Simulation summary

We ran r2SCAN meta-GGA on MgAg6Zn12 (R-3m) and found that its colour CIELAB (L*) is 88, its colour CIELAB (a*) is 0.00, its colour CIELAB (b*) is -4 and its colour CIELAB (C*) is 4.

We ran r²SCAN+rVV10 on La3Se2S (P-3m1) and found that its colour CIELAB (L*) is 58, its colour CIELAB (a*) is 16, its colour CIELAB (b*) is 13 and its colour CIELAB (C*) is 21.

When Pt2AuTe3 (P-3m1) is calculated with r2SCAN meta-GGA, the colour CIELAB (L*) is 83, the colour CIELAB (a*) is 1, the colour CIELAB (b*) is 0.00 and the colour CIELAB (C*) is 1.

When Ca2Rh3IrGe4 (P-4m2) is calculated with r2SCAN meta-GGA, the colour CIELAB (L*) is 73, the colour CIELAB (a*) is 2, the colour CIELAB (b*) is 6 and the colour CIELAB (C*) is 7.

When In5Ga2Bi2 (Cmce) is calculated with r²SCAN+rVV10, the colour CIELAB (L*) is 92, the colour CIELAB (a*) is 0.00, the colour CIELAB (b*) is 1 and the colour CIELAB (C*) is 1.

When Hf10Si7 (P-31m) is calculated with r2SCAN meta-GGA, the colour CIELAB (L*) is 74, the colour CIELAB (a*) is 2, the colour CIELAB (b*) is 1 and the colour CIELAB (C*) is 2.

We ran r2SCAN meta-GGA on Ag8Se (I4/mmm) and found that its colour CIELAB (L*) is 83, its colour CIELAB (a*) is -3, its colour CIELAB (b*) is 4 and its colour CIELAB (C*) is 5.

We ran r²SCAN+rVV10 on TlAg5Te4 (Immm) and found that its colour CIELAB (L*) is 60, its colour CIELAB (a*) is 5, its colour CIELAB (b*) is -5 and its colour CIELAB (C*) is 8.

When NiPtGe2 (Pmn2_1) is calculated with r2SCAN meta-GGA, the colour CIELAB (L*) is 78, the colour CIELAB (a*) is 0.00, the colour CIELAB (b*) is 3 and the colour CIELAB (C*) is 3.

When MgRhAl11 (C2/m) is calculated with r2SCAN meta-GGA, the colour CIELAB (L*) is 91, the colour CIELAB (a*) is 0.00, the colour CIELAB (b*) is 0.00 and the colour CIELAB (C*) is 0.00.

We ran r2SCAN meta-GGA on Zr3ZnGa3 (C2/m) and found that its colour CIELAB (L*) is 73, its colour CIELAB (a*) is 3, its colour CIELAB (b*) is 3 and its colour CIELAB (C*) is 4.

We ran r²SCAN+rVV10 on Sr4Ge2Bi5 (P2/m) and found that its colour CIELAB (L*) is 77, its colour CIELAB (a*) is -4, its colour CIELAB (b*) is 3 and its colour CIELAB (C*) is 5.

We ran r2SCAN meta-GGA on Ta3Al (Pm-3n) and found that its colour CIELAB (L*) is 82, its colour CIELAB (a*) is -2, its colour CIELAB (b*) is 3 and its colour CIELAB (C*) is 4.

When BaPd5Si2 (Immm) is calculated with r2SCAN meta-GGA, the colour CIELAB (L*) is 77, the colour CIELAB (a*) is 1, the colour CIELAB (b*) is 2 and the colour CIELAB (C*) is 2.

We ran r2SCAN meta-GGA on CaLaMgAg (F-43m) and found that its colour CIELAB (L*) is 77, its colour CIELAB (a*) is -8, its colour CIELAB (b*) is 7 and its colour CIELAB (C*) is 10.

We ran r2SCAN meta-GGA on Sc5IrPt4 (P4/mmm) and found that its colour CIELAB (L*) is 79, its colour CIELAB (a*) is -2, its colour CIELAB (b*) is 42 and its colour CIELAB (C*) is 42.